Calculated properties

DFT (PBEsol) predicts that a 2D sheet of ZnAl₂O₄ (zinc aluminate) has a ⟨dNN⟩ of 1.796 angstrom, a separation of the outermost nuclei along the surface normal of 6.896 angstrom, a lattice parameter along the a axis of 3.010 angstrom and an average distance from the O site to the atoms in its nearest-neighbour shell of 1.803 angstrom.
DFT (PBEsol) predicts that Ca₂ZnN₂ (I4/mmm, No. 139) (same cell size and shape as Sr₂ZnN₂) has a ⟨dNN⟩ of 2.066 angstrom and a mean distance d_avg of the 5 nearest atoms from the Ca site of 2.651 angstrom.
r2SCAN meta-GGA predicts that TaNbO₄ (P2₁/c, No. 14) (uniaxial [100] strain of +3%, laterally clamped) has a ⟨dNN⟩ of 2.029 angstrom, a minimum distance from O to its nearest neighbors of 2.024 angstrom and a d_max from O to its first coordination shell of 2.128 angstrom.
DFT (PBEsol) gives La2Ni8AlGa (P-6m2) (+6.75% shear strain between [1-100] and [0001]) a ⟨dNN⟩ of 2.449 angstrom, a minimum distance from Ga to its nearest neighbors of 2.351 angstrom and a d_max from Ga to its first coordination shell of 2.537 angstrom.
PBE+D3(BJ) gives Al₂SbBr (Cm, No. 8) (same cell size and shape as Ga₂SbBr) a ⟨dNN⟩ of 2.598 angstrom and an average distance from the Al site to the atoms in its nearest-neighbour shell of 2.659 angstrom.
DFT (PBEsol) gives RbF (Fm-3m) (on the lattice of CsF) a ⟨dNN⟩ of 2.990 angstrom and a mean distance d_avg of the 6 nearest atoms from the Rb site of 2.990 angstrom.
DFT (PBEsol) predicts that Fe₂CoPt₂Ir₃ (Pmm2, No. 25) (under biaxial strain of -3% in the (010) plane, other dimensions fixed) has a ⟨dNN⟩ of 2.535 angstrom, a minimum distance from Fe to its nearest neighbors of 2.508 angstrom and a d_max from Fe to its first coordination shell of 2.688 angstrom.
PBE+D3(BJ) gives NbSeTe (P-3m1, No. 164) (same cell size and shape as MoSeTe) a ⟨dNN⟩ of 2.639 angstrom and a mean distance d_avg of the 6 nearest atoms from the Nb site of 2.675 angstrom.
DFT (PBE) gives LiBaP (P-6m2, No. 187) (same cell size and shape as LiBaAs) a ⟨dNN⟩ of 2.909 angstrom and a mean distance d_avg of the 3 nearest atoms from the P site of 2.620 angstrom.
r2SCAN meta-GGA predicts that Zr₂Nb₃N₅ (R-3m, No. 166) (same cell size and shape as Ti₂Nb₃N₅) has a ⟨dNN⟩ of 2.163 angstrom and a mean distance d_avg of the 6 nearest atoms from the Zr site of 2.191 angstrom.
DFT (PBEsol) gives elemental gallium-I (under biaxial strain of +1% in the (100) plane, other dimensions fixed) (remark: doubtful: the k-mesh, or the interpolation on it, may be too coarse) a ⟨dNN⟩ of 2.512 angstrom, a minimum distance from Ga to its nearest neighbors of 2.512 angstrom and a d_max from Ga to its first coordination shell of 2.798 angstrom.
DFT-LDA gives K₂TeCl₆ (potassium hexachlorotellurate(IV)) (Fm-3m, No. 225) (same cell size and shape as Tl₂TeCl₆) a ⟨dNN⟩ of 2.710 angstrom and a mean distance d_avg of the 12 nearest atoms from the K site of 3.433 angstrom.
PBE+D3(BJ) gives AlBNP (P-6m2) (+2% uniaxial strain along [11-20], other dimensions held) a ⟨dNN⟩ of 1.834 angstrom, a minimum distance from N to its nearest neighbors of 1.836 angstrom and a d_max from N to its first coordination shell of 1.843 angstrom.
DFT (PBEsol) gives ScAlO₃ (scandium orthoaluminate) (R3m, No. 160) (uniaxial [11-20] strain of +2%, laterally clamped) a ⟨dNN⟩ of 1.919 angstrom, a minimum distance from Al to its nearest neighbors of 1.866 angstrom and a d_max from Al to its first coordination shell of 1.909 angstrom.
DFT (PBE) gives orthorhombic tridymite (silicon(IV) oxide) (C222₁, No. 20) (uniaxial [100] strain of +1.5%, laterally clamped) a ⟨dNN⟩ of 1.621 angstrom, a minimum distance from Si to its nearest neighbors of 1.615 angstrom and a d_max from Si to its first coordination shell of 1.627 angstrom.
DFT (PBEsol) predicts that CdSnAl₄O₈ (C2/m, No. 12) (same cell size and shape as MgSnAl₄O₈) has a ⟨dNN⟩ of 1.875 angstrom and a mean distance d_avg of the 6 nearest atoms from the Cd site of 2.213 angstrom.
PBE+D3(BJ) gives WMoO₂S₂ (P-6m2, No. 187) (under biaxial strain of +2% in the (0001) plane, other dimensions fixed) a ⟨dNN⟩ of 2.247 angstrom, a minimum distance from S to its nearest neighbors of 2.387 angstrom and a d_max from S to its first coordination shell of 2.387 angstrom.
DFT (PBE) predicts that CrPd₃ (R-3m, No. 166) (same cell size and shape as CrNi₃) has a ⟨dNN⟩ of 2.441 angstrom and a mean distance d_avg of the 12 nearest atoms from the Pd site of 2.511 angstrom.
DFT (PBE) predicts that half-Heusler TaFeSb (F-43m, No. 216) (uniaxial [110] strain of +3%, laterally clamped) has a ⟨dNN⟩ of 2.578 angstrom, a minimum distance from Ta to its nearest neighbors of 2.572 angstrom and a d_max from Ta to its first coordination shell of 2.635 angstrom.
r2SCAN meta-GGA predicts that a 2D sheet of Zr₂TaNbS₄Se₄ (strained +1.5% along both in-plane axes) has a ⟨dNN⟩ of 2.545 angstrom, a separation of the outermost nuclei along the surface normal of 3.067 angstrom, a minimum distance from Se to its nearest neighbors of 2.608 angstrom and a d_max from Se to its first coordination shell of 2.714 angstrom.
DFT (PBE) gives InGa₃N₂As₂ (Pm, No. 6) (uniaxial [010] strain of +1%, laterally clamped) a ⟨dNN⟩ of 2.129 angstrom, a minimum distance from In to its nearest neighbors of 2.303 angstrom and a d_max from In to its first coordination shell of 2.670 angstrom.
DFT (PBE) gives Mo₁₂Pt₂AgAl (P2/m, No. 10) (under biaxial strain of -3% in the (010) plane, other dimensions fixed) a ⟨dNN⟩ of 2.499 angstrom, a minimum distance from Al to its nearest neighbors of 2.679 angstrom and a d_max from Al to its first coordination shell of 2.775 angstrom.
DFT (PBE) predicts that a sheet of CuPbO2 has a ⟨dNN⟩ of 2.063 angstrom, a separation of the outermost nuclei along the surface normal of 1.612 angstrom, a lattice parameter along the a axis of 3.892 angstrom and a mean distance d_avg of the 4 nearest atoms from the Pb site of 2.324 angstrom.
DFT (PBEsol) predicts that Mg₂AsI (P3m1, No. 156) (under biaxial strain of -2.25% in the (10-10) plane, other dimensions fixed) has a ⟨dNN⟩ of 2.648 angstrom, a minimum distance from I to its nearest neighbors of 2.769 angstrom and a d_max from I to its first coordination shell of 3.036 angstrom.